Calculated properties

1. Cs₃PSeS₂ (No. 8): WC (remark: doubtful: it includes the strain energy of another functional's geometry) enthalpy of mixing ΔH_mix from the R3m end members Cs₃PS₃ and Cs₃PSe₃ 2.619 meV atom⁻¹